DFT results

Q: What does r2SCAN+rVV10 give for Ag2AuSnTe4 (I-42m)?
A: The ε″ (interband, 3 eV) is 6.6 and the ε″ (interband, 5 eV) is 9.1.

Task: estimate the r2SCAN meta-GGA result for W3PdB3 (Cmcm).
Answer: ε″ (interband, 0.5 eV) 40, ε″ (interband, 0.75 eV) 48, ε″ (interband, 1 eV) 47, ε″ (interband, 1.25 eV) 33, ε″ (interband, 1.5 eV) 31 and ε″ (interband, 2 eV) 25

Q: What does r2SCAN meta-GGA give for LaNiPdSbAs (P4/nmm)?
A: The ε″ (interband, 0.5 eV) is 48, the ε″ (interband, 0.75 eV) is 42, the ε″ (interband, 1 eV) is 36, the ε″ (interband, 1.25 eV) is 22, the ε″ (interband, 1.5 eV) is 16 and the ε″ (interband, 2 eV) is 14.

Q: What does r2SCAN meta-GGA give for Ba2Au4ZnGe3 (P-4m2)?
A: The ε″ (interband, 3 eV) is 10 and the ε″ (interband, 5 eV) is 5.8.

Q: What does r2SCAN meta-GGA give for SrAg2Sn2 (C2/m)?
A: The ε″ (interband, 0.5 eV) is 21, the ε″ (interband, 0.75 eV) is 16, the ε″ (interband, 1 eV) is 10, the ε″ (interband, 1.25 eV) is 9.1, the ε″ (interband, 1.5 eV) is 8.1 and the ε″ (interband, 2 eV) is 11.

Task: estimate the r2SCAN meta-GGA result for MnFeRh6 (P4/mmm).
Answer: ε″ (interband, 0.5 eV) 181, ε″ (interband, 0.75 eV) 95, ε″ (interband, 1 eV) 76, ε″ (interband, 1.25 eV) 63, ε″ (interband, 1.5 eV) 53 and ε″ (interband, 2 eV) 33

Q: What does r2SCAN meta-GGA give for Ga6Al7 (C2/m)?
A: The ε″ (interband, 0.5 eV) is 273, the ε″ (interband, 0.75 eV) is 140, the ε″ (interband, 1 eV) is 88, the ε″ (interband, 1.25 eV) is 67, the ε″ (interband, 1.5 eV) is 46 and the ε″ (interband, 2 eV) is 22.

Task: estimate the r2SCAN meta-GGA result for La2HgC2 (C2/c).
Answer: ε″ (interband, 0.5 eV) 55, ε″ (interband, 0.75 eV) 37, ε″ (interband, 1 eV) 28, ε″ (interband, 1.25 eV) 24, ε″ (interband, 1.5 eV) 19 and ε″ (interband, 2 eV) 11

Q: What does r2SCAN meta-GGA give for Ba3Pd2Sn3 (Cmcm)?
A: The ε″ (interband, 3 eV) is 9.4 and the ε″ (interband, 5 eV) is 5.1.

Q: What does r2SCAN+rVV10 give for Bi2SbTe3 (P-3m1)?
A: The ε″ (interband, 0.5 eV) is 22, the ε″ (interband, 0.75 eV) is 25, the ε″ (interband, 1 eV) is 28, the ε″ (interband, 1.25 eV) is 33, the ε″ (interband, 1.5 eV) is 45 and the ε″ (interband, 2 eV) is 60.

Task: estimate the r2SCAN meta-GGA result for Ni5RuAl6 (Cmmm).
Answer: ε″ (interband, 0.5 eV) 97, ε″ (interband, 0.75 eV) 47, ε″ (interband, 1 eV) 18, ε″ (interband, 1.25 eV) 11, ε″ (interband, 1.5 eV) 9.6 and ε″ (interband, 2 eV) 10

Task: estimate the r2SCAN meta-GGA result for Ta2Co3Rh3 (Pmmm).
Answer: ε″ (interband, 3 eV) 32 and ε″ (interband, 5 eV) 10